Simulation summary

| Crystal | Symmetry | Theory | Formation energy [eV per atom] |
|---|---|---|---|
| FeBa₁₆Ge₁₅Si₁₆ | No. 146 | r²SCANh | -0.48 |
| potassium magnesium antimonide KMgSb | No. 194 | r²SCAN+rVV10 | -0.61 |
| Ir₇Pt intermetallic | No. 225 | r2SCAN | 0.05 |
| calcium tin fluoride CaSn₂F₆ | No. 14 | r²SCAN+rVV10 | -3.00 |
| neodymium iridium bromide NdIrBr | No. 166 | rev-vdW-DF2 | -1.25 |
| lanthanum indium gallium oxide La₁₁InGa₂₀O₄₈ | No. 22 | HSE06 | -2.54 |
| yttrium palladium sulfide YPd₃S₄ | No. 223 | r2SCAN | -1.05 |
| yttrium carbide Y₃C₂ | No. 164 | r2SCAN | -0.42 |